Relaxed structures from a DFT study of an O vacancy near the interface of amorphous SiO2 on β-Ga2O3(-201)

They can include metastable forms and reference structures, such as a clean host or a free molecule. Learned potentials proposed many of the starting structures, and made any amorphous part.

A periodic cell (Ga60O155Si33), relaxed in r2SCAN:
248
Lattice="10.5862 0 0 0.3246 10.5813 0 0 0 27.0751" pbc="T T T"
Ga 4.079 6.85 0.282
Ga 7.969 0.613 0.363
Ga 10.219 2.904 0.606
Ga 1.734 4.77 0.66
O 9.756 1.115 0.834
O 3.487 5.179 0.813
O 5.797 7.189 0.898
O 8.017 9.421 0.898
O 1.422 2.998 0.977
O 2.017 0.379 1.13
O 8.961 6.568 1.051
O 2.995 8.02 1.337
Ga 6.349 8.854 1.321
O 10.761 8.885 1.257
O 6.912 1.662 1.393
O 4.1 2.4 1.441
O 6.274 4.494 1.45
O 5.106 10.133 1.476
O 9.048 3.872 1.567
O 0.819 5.966 1.689
Ga 4.531 4.106 2.194
Ga 0.135 0.094 2.252
Ga 5.288 1.227 2.318
Ga 2.445 2.103 2.338
Ga 7.416 3.251 2.301
Ga 6.558 6.12 2.327
Ga 9.015 8.467 2.258
Ga 1.453 7.557 2.41
Ga 3.496 9.626 2.358
Ga 9.672 5.472 2.534
O 7.182 8.005 2.968
O 9.513 10.061 3.248
O 0.77 1.554 3.268
O 2.928 3.699 3.333
O 1.698 9.339 3.3
O 3.461 0.759 3.416
O 5.752 2.885 3.443
O 7.932 5.321 3.441
O 5.049 5.689 3.376
O 10.028 7.296 3.406
O 6.344 0.104 3.611
O 8.509 2.282 3.643
O 4.518 8.553 3.633
O 10.693 4.387 3.725
O 2.298 6.555 3.774
Ga 8.013 0.605 4.155
Ga 10.207 2.687 4.188
Ga 1.822 4.833 4.215
Ga 4.023 6.894 4.249
Ga 6.169 9.053 4.247
Ga 1.53 9.433 5.202
Ga 3.395 0.946 5.268
Ga 5.58 3.086 5.255
Ga 7.76 5.232 5.287
Ga 9.923 7.33 5.276
O 1.017 7.784 5.84
O 3.207 9.848 5.822
O 5.077 1.409 5.853
O 7.269 3.557 5.854
O 9.45 5.658 5.882
O 0.039 0.048 5.989
O 7.872 0.719 6.035
O 6.566 6.425 6.009
O 8.709 8.52 5.979
O 2.243 2.151 6.055
O 10.079 2.816 6.06
O 4.421 4.264 6.062
O 1.667 4.924 6.082
O 3.836 7.041 6.092
O 5.998 9.171 6.069
Ga 9.377 10.046 7.022
Ga 6.079 0.368 7.11
Ga 0.688 1.565 7.066
Ga 8.288 2.464 7.062
Ga 2.881 3.675 7.101
Ga 10.496 4.551 7.095
Ga 5.038 5.798 7.088
Ga 2.07 6.676 7.069
Ga 7.186 7.931 7.092
Ga 4.218 8.812 7.105
O 9.485 1.223 8.072
O 1.093 3.32 8.142
O 3.263 5.422 8.105
O 0.527 6.088 8.115
O 5.434 7.557 8.082
O 2.671 8.209 8.098
O 7.6 9.684 8.068
O 4.841 10.362 8.106
O 6.761 1.883 8.157
O 8.94 3.953 8.16
O 10.397 8.96 8.237
O 1.689 0.495 8.307
O 6.086 4.728 8.307
O 8.237 6.823 8.283
O 3.908 2.621 8.363
Ga 9.929 7.285 8.822
Ga 1.5 9.399 8.849
Ga 7.765 5.154 8.9
Ga 3.365 0.953 8.962
Ga 5.585 3.072 8.959
Ga 9.335 1.349 9.917
Ga 5.258 7.68 9.946
Ga 7.415 9.831 9.939
Ga 0.942 3.433 10.022
Ga 3.114 5.536 9.961
O 6.982 8.1 10.396
O 9.14 10.256 10.396
O 4.808 5.976 10.458
O 0.402 1.778 10.57
O 2.621 3.888 10.602
O 9.814 7.315 10.678
O 4.174 8.925 10.677
O 1.307 9.432 10.686
O 5.967 0.376 10.815
O 3.137 1.153 10.778
O 5.602 3.246 10.817
O 7.651 5.205 10.776
O 2.018 6.78 10.757
O 10.352 4.584 10.924
O 8.306 2.297 11.257
Ga 7.968 7.046 11.6
Ga 10.212 9.179 11.598
Ga 0.488 6.189 11.691
Ga 2.686 8.373 11.743
Ga 5.725 4.932 11.791
Ga 1.479 0.705 11.892
Ga 4.657 10.457 11.947
Ga 6.412 1.853 11.977
Ga 3.534 2.807 12
Ga 8.764 4.143 11.979
O 8.64 8.655 12.456
O 10.374 0.171 12.638
O 6.359 6.48 12.618
O 2.931 10.011 12.683
O 4.748 1.593 12.781
O 4.192 4.424 12.831
O 0.695 7.868 12.834
Ga 9.118 1.414 12.919
O 1.918 2.314 12.921
O 8.962 5.953 12.941
O 1.415 5.168 13.017
O 3.642 7.292 13.012
O 6.965 3.679 13.171
O 5.688 9.379 13.18
O 7.475 0.753 13.345
O 9.679 3.109 13.344
Ga 7.468 9.52 13.531
Ga 3.094 5.687 13.596
Ga 0.836 3.548 13.735
Ga 5.38 7.639 13.719
Si 8.4 6.577 14.417
Si 0.552 7.896 14.47
O 7.37 7.852 14.517
Si 6.971 3.86 14.829
O 9.762 7.238 15.04
O 0.873 9.397 14.95
O 1.646 6.87 15.087
O 7.773 5.255 15.157
O 0.723 4.196 15.449
O 4.84 7.22 15.408
O 7.653 2.552 15.532
O 5.477 3.946 15.501
O 9.267 0.401 15.64
O 3.137 5.156 15.642
Si 1.497 5.494 15.961
Si 0.486 10.429 16.13
O 1.142 1.123 16.413
Si 8.107 1.273 16.407
Si 4.163 4.096 16.417
O 3.176 2.823 16.482
Si 4.881 8.021 16.767
O 3.948 9.374 16.832
O 6.864 0.347 16.902
O 6.415 8.461 17.145
Si 2.127 1.994 17.397
O 0.97 5.897 17.41
O 0.487 9.486 17.436
O 8.903 1.729 17.73
O 4.493 4.585 17.932
O 4.266 7.15 18.013
Si 6.779 9.774 18.007
O 3.111 1.056 18.241
O 8.103 4.155 18.191
Si 3.848 10.096 18.293
O 1.337 2.888 18.505
O 9.162 6.425 18.729
Si 4.871 5.905 18.832
O 6.474 6.13 18.847
Si 0.197 6.25 18.794
O 5.395 10.085 18.849
Si 8.442 2.739 18.884
Si 1.012 9.182 18.938
O 8.032 9.526 19.015
Si 7.909 5.472 19.119
O 2.598 9.438 19.115
O 0.782 7.639 19.328
O 7.06 2.221 19.569
O 0.55 5.049 19.799
O 10.589 10.096 19.836
O 9.689 2.834 19.904
Si 0.606 3.435 19.863
O 4.282 5.858 20.344
Si 9.036 9.815 20.263
O 7.915 4.976 20.657
O 8.15 0.486 21.091
Si 6.963 1.564 21.058
O 5.532 0.846 21.283
O 1.272 3.101 21.287
O 9.113 8.593 21.326
O 3.327 10.256 21.7
Si 7.317 4.359 22.036
Si 4.394 5.575 21.96
Si 4.151 0.796 22.123
O 3.55 2.274 22.054
O 7.338 2.739 22.101
O 5.753 4.73 22.181
O 3.064 4.757 22.427
Si 2.374 3.29 22.46
O 0.913 8.786 22.522
Si 9.854 8.703 22.771
Si 2.207 9.742 22.82
O 4.518 6.892 22.904
O 8.289 4.948 23.178
O 1.284 0.538 23.399
O 9.392 10.091 23.501
O 9.323 7.404 23.586
O 4.537 0.518 23.668
O 1.733 2.959 23.951
O 3.125 9.113 23.989
Si 8.271 6.267 24.118
O 6.731 6.678 24.207
Si 5.219 7.206 24.369
Si 1.175 1.567 24.642
Si 4.407 9.899 24.635
O 5.546 8.783 24.698
Si 9.084 0.257 24.939
O 10.157 1.53 24.989
O 7.752 0.818 25.632
O 8.688 5.86 25.607
O 4.283 6.675 25.559
O 9.816 9.606 25.933
O 4.021 10.545 26.069
O 1.735 9.437 26.246
O 0.269 7.209 26.314
Si 2.165 0.277 26.536
O 10.667 4.643 26.691
Si 0.356 8.768 26.682
Si 9.772 6.059 26.761

A periodic cell (Ga60O155Si33, charge +2), relaxed in r2SCAN:
248
Lattice="10.5862 0 0 0.3246 10.5813 0 0 0 27.0751" pbc="T T T"
Si 2.982 9.612 0.116
Ga 4.368 6.858 0.17
Ga 8.068 0.758 0.265
Ga 10.335 3.076 0.625
Ga 1.771 5.013 0.651
O 9.834 1.304 0.757
O 3.555 5.354 0.811
O 6.031 7.3 0.808
O 8.075 9.564 0.802
O 1.528 3.215 0.971
O 8.865 6.621 1.112
O 3.507 8.366 1.066
O 2.077 0.109 1.217
O 10.714 9.049 1.189
O 7.009 1.787 1.322
Ga 6.407 9.004 1.324
O 6.364 4.589 1.409
O 4.171 2.515 1.46
O 9.126 4.002 1.565
O 0.853 6.263 1.614
O 5.172 10.289 1.568
Ga 0.205 0.232 2.129
Ga 4.637 4.238 2.198
Ga 6.735 6.225 2.248
Ga 9.048 8.656 2.234
Ga 5.415 1.375 2.304
Ga 7.507 3.351 2.285
Ga 2.535 2.296 2.366
Ga 9.724 5.576 2.537
Ga 1.293 7.643 2.731
Ga 3.622 9.821 2.687
O 7.279 8.164 2.943
O 0.853 1.68 3.162
O 9.617 10.214 3.203
O 5.183 5.828 3.3
O 5.856 2.993 3.428
O 3.058 3.827 3.364
O 10.07 7.436 3.434
O 1.801 9.342 3.371
O 3.502 0.935 3.502
O 8.015 5.427 3.452
O 6.456 0.226 3.611
O 8.611 2.397 3.616
O 0.243 4.498 3.655
O 2.453 6.601 3.719
O 4.656 8.627 3.685
Ga 8.123 0.73 4.17
Ga 10.306 2.804 4.168
Ga 1.935 4.914 4.268
Ga 4.168 6.951 4.28
Ga 6.318 9.173 4.285
Ga 5.636 3.167 5.254
Ga 7.797 5.313 5.296
Ga 9.943 7.412 5.346
Ga 1.579 9.507 5.295
Ga 3.452 1.053 5.364
O 7.325 3.631 5.838
O 1.079 7.815 5.798
O 3.28 9.92 5.814
O 5.153 1.492 5.862
O 9.507 5.713 5.852
O 0.077 0.132 5.993
O 7.939 0.809 6.037
O 10.144 2.899 6.034
O 4.46 4.345 6.039
O 6.6 6.512 5.995
O 8.73 8.617 5.965
O 2.271 2.25 6.067
O 1.716 5.002 6.097
O 3.886 7.109 6.097
O 6.058 9.262 6.088
Ga 6.129 0.444 7.141
Ga 0.722 1.652 7.094
Ga 8.33 2.54 7.063
Ga 2.929 3.752 7.13
Ga 10.536 4.621 7.107
Ga 5.084 5.865 7.103
Ga 2.116 6.74 7.096
Ga 7.22 8.006 7.118
Ga 4.27 8.88 7.126
Ga 9.41 10.132 7.051
O 9.531 1.295 8.076
O 8.983 4.025 8.137
O 3.306 5.482 8.111
O 0.56 6.163 8.104
O 5.475 7.62 8.088
O 2.702 8.288 8.079
O 7.65 9.754 8.083
O 4.88 10.438 8.104
O 6.815 1.954 8.16
O 1.127 3.386 8.152
O 10.45 9.009 8.209
O 1.736 0.55 8.296
O 6.134 4.781 8.287
O 8.289 6.878 8.256
O 3.955 2.675 8.354
Ga 9.967 7.35 8.842
Ga 7.807 5.215 8.897
Ga 1.536 9.465 8.869
Ga 3.403 1.015 8.98
Ga 5.629 3.132 8.963
Ga 9.365 1.375 9.929
Ga 0.972 3.459 10.04
Ga 3.143 5.564 9.978
Ga 5.294 7.711 9.963
Ga 7.453 9.861 9.967
O 4.845 5.999 10.44
O 7.026 8.121 10.384
O 9.188 10.271 10.391
O 0.439 1.797 10.567
O 2.655 3.912 10.6
O 2.036 6.809 10.745
O 9.841 7.34 10.686
O 4.199 8.954 10.672
O 1.33 9.452 10.696
O 5.991 0.406 10.817
O 3.164 1.184 10.786
O 5.626 3.272 10.812
O 7.684 5.229 10.762
O 10.38 4.609 10.928
O 8.328 2.314 11.248
Ga 7.997 7.063 11.605
Ga 10.239 9.196 11.624
Ga 0.523 6.207 11.696
Ga 2.713 8.397 11.74
Ga 5.745 4.948 11.781
Ga 1.503 0.727 11.908
Ga 6.431 1.881 11.988
Ga 3.557 2.828 12.009
Ga 8.786 4.159 11.969
Ga 4.681 10.482 11.955
O 8.66 8.672 12.462
O 10.399 0.191 12.648
O 6.376 6.498 12.591
O 2.955 10.03 12.686
O 4.768 1.614 12.789
O 4.217 4.447 12.823
Ga 9.13 1.425 12.912
O 1.941 2.333 12.922
O 8.953 5.945 12.947
O 0.699 7.846 12.853
O 1.438 5.185 13.032
O 3.645 7.302 12.997
O 6.963 3.66 13.153
O 5.707 9.392 13.177
O 7.492 0.757 13.342
O 9.685 3.12 13.332
Ga 7.486 9.524 13.541
Ga 3.121 5.695 13.609
Ga 0.841 3.558 13.718
Ga 5.392 7.648 13.684
Si 8.377 6.55 14.423
Si 0.537 7.85 14.489
O 7.368 7.844 14.511
Si 6.943 3.82 14.812
O 0.853 9.363 14.938
O 9.746 7.189 15.057
O 7.718 5.23 15.151
O 1.626 6.849 15.161
O 4.822 7.168 15.349
O 0.692 4.161 15.441
O 7.641 2.517 15.516
O 5.434 3.839 15.465
O 9.219 0.327 15.647
O 3.124 5.094 15.618
Si 1.49 5.433 15.968
Si 0.433 10.351 16.135
Si 8.053 1.216 16.375
Si 4.136 4.022 16.392
O 1.079 1.043 16.471
O 3.081 2.806 16.559
Si 4.851 7.979 16.699
O 3.909 9.326 16.791
O 6.801 0.307 16.883
O 6.378 8.415 17.098
Si 2.076 1.899 17.438
O 0.421 9.358 17.41
O 1.011 5.718 17.472
O 8.826 1.672 17.72
O 4.54 4.527 17.884
O 4.235 7.095 17.933
Si 6.727 9.718 17.976
O 7.888 4.046 18.239
O 3.089 0.974 18.256
Si 3.806 10.007 18.269
O 1.253 2.693 18.63
Si 4.867 5.87 18.746
O 9.167 6.226 18.746
Si 0.202 6.098 18.819
O 5.347 9.995 18.84
Si 8.259 2.618 18.868
O 6.459 6.141 18.88
Si 0.963 9.048 18.898
O 7.973 9.47 18.996
O 2.544 9.342 19.078
Si 7.843 5.386 19.153
O 0.763 7.504 19.327
O 6.933 2.011 19.576
O 10.54 9.945 19.815
O 9.494 2.746 19.924
Si 0.407 3.293 19.855
O 0.532 4.894 19.872
O 4.215 5.808 20.231
Si 8.988 9.679 20.243
O 7.847 4.902 20.706
O 8.165 0.359 21.125
Si 6.929 1.388 21.081
O 9.029 8.411 21.257
O 5.544 0.625 21.403
O 0.898 2.91 21.463
O 3.426 2.113 21.56
O 3.383 10.011 21.668
Si 4.328 5.503 21.81
Si 4.073 0.684 22.038
Si 7.191 4.23 22.031
O 7.265 2.612 22.08
O 5.615 4.584 22.105
O 0.799 0.455 22.238
Si 2.44 3.169 22.238
O 2.972 4.651 22.202
O 0.859 8.515 22.412
Si 1.991 9.688 22.528
Si 9.801 8.414 22.689
O 4.374 6.784 22.778
Si 0.485 1.821 22.959
O 8.031 4.777 23.283
O 9.344 7.069 23.46
O 9.288 9.718 23.527
O 1.739 2.625 23.619
O 4.166 0.775 23.664
O 9.846 1.624 23.953
O 6.714 6.916 24.002
O 2.549 9.655 24.037
Si 8.136 6.171 24.098
Si 5.149 7.296 24.133
O 5.124 8.915 24.111
Si 4.061 10.044 24.516
Si 9.127 0.271 24.666
O 4.392 6.783 25.447
O 7.888 0.812 25.516
O 8.423 5.785 25.64
O 10.428 10.149 25.766
O 10.256 7.487 26.148
O 4.009 10.249 26.117
O 1.876 8.799 26.359
Si 0.306 8.867 26.611
O 10.652 4.879 26.696
Si 9.543 6.151 26.737

A periodic cell (Ga60O155Si33, charge +2), relaxed in r2SCAN:
248
Lattice="10.5862 0 0 0.3246 10.5813 0 0 0 27.0751" pbc="T T T"
Ga 4.284 6.74 0.108
Si 2.928 9.659 0.141
Ga 8 0.604 0.385
Ga 10.292 2.866 0.689
Ga 1.758 4.793 0.722
O 9.816 1.069 0.813
O 3.524 5.213 0.794
O 3.27 8.209 0.826
O 5.898 7.174 0.896
O 1.493 2.989 1.022
O 7.977 9.434 0.954
O 8.934 6.477 1.075
O 10.739 8.818 1.332
O 2.102 0.044 1.388
O 6.945 1.653 1.41
Ga 6.303 8.86 1.421
O 4.121 2.377 1.52
O 6.303 4.462 1.456
O 9.078 3.816 1.605
O 5.06 10.14 1.641
O 0.834 5.995 1.74
Ga 4.572 4.108 2.225
Ga 0.17 0.076 2.268
Ga 6.618 6.09 2.321
Ga 8.971 8.511 2.333
Ga 5.35 1.243 2.383
Ga 2.483 2.151 2.439
Ga 7.445 3.232 2.351
Ga 9.668 5.41 2.553
Ga 1.204 7.52 2.722
Ga 3.537 9.764 2.818
O 7.2 7.991 3.018
O 0.797 1.546 3.267
O 9.551 10.068 3.284
O 2.967 3.743 3.364
O 5.098 5.679 3.373
O 1.728 9.236 3.436
O 5.797 2.876 3.485
O 7.952 5.289 3.467
O 10.001 7.296 3.477
O 3.482 0.861 3.607
O 6.389 0.072 3.657
O 8.55 2.257 3.673
O 0.148 4.362 3.737
O 4.582 8.489 3.686
O 2.367 6.522 3.769
Ga 8.047 0.601 4.231
Ga 10.237 2.671 4.245
Ga 1.845 4.821 4.29
Ga 4.082 6.826 4.325
Ga 6.241 9.024 4.341
Ga 5.588 3.094 5.305
Ga 7.748 5.232 5.325
Ga 9.889 7.328 5.387
Ga 1.519 9.424 5.362
Ga 3.408 0.979 5.468
O 3.234 9.831 5.843
O 5.117 1.419 5.92
O 7.279 3.555 5.879
O 9.448 5.635 5.899
O 1.018 7.736 5.853
O 0.026 0.068 6.036
O 6.553 6.443 6.013
O 8.679 8.546 5.995
O 7.88 0.729 6.09
O 2.217 2.186 6.117
O 10.082 2.821 6.101
O 4.41 4.274 6.078
O 1.665 4.93 6.129
O 3.835 7.03 6.136
O 5.995 9.175 6.131
Ga 8.284 2.477 7.116
Ga 5.039 5.795 7.141
Ga 2.069 6.664 7.134
Ga 9.361 10.066 7.096
Ga 6.092 0.379 7.192
Ga 0.67 1.591 7.153
Ga 2.878 3.692 7.176
Ga 10.486 4.552 7.151
Ga 7.173 7.934 7.155
Ga 4.227 8.804 7.169
O 9.489 1.233 8.12
O 3.266 5.42 8.15
O 0.514 6.094 8.142
O 5.433 7.549 8.124
O 2.655 8.22 8.109
O 7.605 9.685 8.116
O 4.832 10.373 8.132
O 6.775 1.891 8.211
O 1.087 3.331 8.193
O 8.935 3.961 8.191
O 10.41 8.948 8.236
O 1.706 0.488 8.322
O 6.096 4.72 8.319
O 8.245 6.815 8.285
O 3.919 2.612 8.386
Ga 7.763 5.16 8.944
Ga 9.924 7.291 8.864
Ga 1.497 9.406 8.894
Ga 3.368 0.955 9.022
Ga 5.587 3.075 9.006
Ga 9.335 1.354 9.974
Ga 3.12 5.532 10.018
Ga 5.257 7.678 10.002
Ga 7.421 9.826 10.001
Ga 0.942 3.435 10.081
O 6.99 8.089 10.409
O 9.156 10.245 10.405
O 4.823 5.965 10.48
O 0.416 1.77 10.593
O 2.632 3.877 10.627
O 9.801 7.321 10.702
O 4.164 8.94 10.68
O 1.302 9.438 10.714
O 5.957 0.384 10.826
O 3.139 1.156 10.821
O 5.604 3.248 10.85
O 7.647 5.212 10.804
O 2.006 6.787 10.755
O 10.335 4.588 10.938
O 8.304 2.296 11.287
Ga 7.966 7.052 11.638
Ga 10.209 9.186 11.634
Ga 0.479 6.19 11.701
Ga 5.737 4.932 11.832
Ga 2.679 8.382 11.753
Ga 1.478 0.712 11.939
Ga 6.414 1.847 11.996
Ga 3.542 2.811 12.043
Ga 8.756 4.147 12.012
Ga 4.653 10.465 11.984
O 8.629 8.67 12.477
O 6.362 6.493 12.647
O 10.367 0.181 12.665
O 2.928 10.008 12.711
O 4.756 1.598 12.814
O 0.686 7.869 12.823
O 1.923 2.316 12.947
O 4.193 4.432 12.853
Ga 9.111 1.419 12.972
O 1.415 5.16 13.004
O 8.967 5.967 12.963
O 3.652 7.29 12.983
O 6.987 3.712 13.166
O 5.697 9.386 13.188
O 7.462 0.759 13.364
O 9.679 3.115 13.368
Ga 3.083 5.703 13.591
Ga 7.471 9.525 13.578
Ga 0.837 3.549 13.747
Ga 5.37 7.655 13.724
Si 8.412 6.591 14.444
Si 0.555 7.889 14.457
O 7.382 7.865 14.56
Si 6.995 3.885 14.824
O 0.861 9.388 14.927
O 1.68 6.871 15.028
O 9.785 7.23 15.061
O 7.798 5.266 15.182
O 4.805 7.285 15.405
O 7.661 2.568 15.515
O 5.497 3.978 15.462
O 0.737 4.206 15.454
O 9.21 0.378 15.591
O 3.142 5.158 15.627
Si 1.509 5.515 15.932
Si 0.46 10.464 16.048
O 1.094 1.192 16.183
O 3.238 2.76 16.345
Si 8.074 1.271 16.374
Si 4.171 4.074 16.35
Si 4.809 8.071 16.77
O 6.808 0.392 16.887
O 3.852 9.405 16.861
Si 2.062 2.039 17.19
O 6.319 8.534 17.204
O 0.958 5.994 17.346
O 0.524 9.62 17.416
O 8.885 1.696 17.702
O 4.466 4.541 17.879
O 4.198 7.133 17.964
Si 6.688 9.868 18.023
O 2.871 1.086 18.192
O 1.229 3.044 18.168
O 8.067 4.12 18.169
Si 3.749 10.17 18.295
O 9.102 6.449 18.61
Si 4.853 5.885 18.725
O 6.451 6.118 18.735
Si 10.723 6.32 18.696
O 5.3 10.255 18.837
Si 8.43 2.708 18.851
Si 0.979 9.242 18.915
Si 7.88 5.475 19.038
O 7.925 9.625 19.063
O 2.562 9.465 19.186
O 0.695 7.7 19.269
O 7.085 2.169 19.6
Si 0.59 3.499 19.583
O 0.474 5.101 19.69
O 9.717 2.836 19.826
O 10.539 10.126 19.822
O 4.306 5.835 20.248
Si 8.999 9.829 20.262
O 7.904 5.029 20.603
O 1.47 3.096 20.864
Si 7.032 1.564 21.11
O 8.216 0.488 21.184
O 9.083 8.559 21.282
O 5.632 0.833 21.463
O 3.485 10.219 21.697
Si 4.439 5.606 21.842
O 3.585 2.299 21.984
Si 7.338 4.395 21.982
O 7.418 2.78 22.097
Si 2.423 3.378 22.106
O 5.767 4.738 22.15
Si 4.202 0.835 22.189
O 3.076 4.82 22.291
O 0.959 8.712 22.337
Si 2.178 9.756 22.589
O 1.04 0.623 22.653
Si 9.915 8.6 22.67
O 4.55 6.937 22.757
O 8.3 4.948 23.151
O 1.428 3.087 23.464
O 9.504 7.297 23.526
O 9.468 9.953 23.5
Si 0.655 1.732 23.663
O 4.322 0.712 23.81
O 6.872 6.905 24.028
O 2.82 9.416 24.022
Si 8.343 6.277 24.064
Si 5.309 7.27 24.174
O 5.382 8.88 24.377
Si 4.241 9.964 24.624
O 10.238 1.368 24.81
Si 9.074 0.093 24.935
O 4.498 6.628 25.399
O 7.836 0.818 25.626
O 8.666 5.846 25.578
O 9.74 9.499 25.985
O 4.027 10.261 26.196
O 1.62 9.426 26.306
O 0.232 7.135 26.354
O 10.667 4.599 26.746
Si 0.285 8.679 26.749
Si 9.724 5.986 26.773
